Formula & Symmetry & System & Functional & Result \\
\hline
Cu$_{2}$RhPt & P4mm & - & r2SCAN & lowest q = 0 optical phonon frequency ν$_{opt}$ (minus sign if imaginary) 108.9 cm-1 \\
MgZnTe2 & P63mc & - & PBEsol & lowest q = 0 optical phonon frequency ν$_{opt}$ (minus sign if imaginary) 22.66 cm-1; mean κ$_{lat}$ (T = 300 K) 7.308 W m⁻¹ K⁻¹; in-plane (⊥ c) lattice thermal conductivity at 300 K 7.691 W m⁻¹ K⁻¹; c-axis component of the lattice thermal conductivity tensor at 300 K 6.541 W m⁻¹ K⁻¹; directionally averaged lattice thermal conductivity at 300 K without isotope scattering 7.508 W m⁻¹ K⁻¹ \\
MgZnO2 & P-6m2 & +1% biaxial strain in the (0001) plane & PBEsol & lowest q = 0 optical phonon frequency ν$_{opt}$ (minus sign if imaginary) 196.7 cm-1; mean κ$_{lat}$ (T = 300 K) 27.80 W m⁻¹ K⁻¹; in-plane (⊥ c) lattice thermal conductivity at 300 K 22.39 W m⁻¹ K⁻¹; c-axis component of the lattice thermal conductivity tensor at 300 K 38.62 W m⁻¹ K⁻¹; directionally averaged lattice thermal conductivity at 300 K without isotope scattering 28.66 W m⁻¹ K⁻¹ \\
RuNi & R$\bar{3}$m & - & PBEsol & lowest q = 0 optical phonon frequency ν$_{opt}$ (minus sign if imaginary) 141.2 cm-1; basal-plane ρ$_{e}$-ph at 300 K 10.23 μΩ-cm; phonon-limited electrical resistivity ρ$_{c}$ at 300 K 11.11 μΩ-cm; electron-phonon coupling parameter 0.480; electronic MFP λ$_{e}$ (T = 300 K) 5.078 nm \\